* Mn in fcc Rh (at the Σ5 (001) twist GB), substitutional at Rh site, 1.38 solute atoms/nm²: r2SCAN + Landauer transport (remark: this method missed its lab check on pure metals' clean boundaries; what a magnetic solute adds depends strongly on the functional; may not be converged) spin-up specific resistance 0.864 fΩ m², spin-down areal resistance 0.908 fΩ m²